Simulation summary

crystal  space group  theory  volume [Å³ per atom]
MgAg2  Cmcm  DFT-r2SCAN  18
cubic caesium antimonide  Fm3̄m  r²SCAN+rVV10  47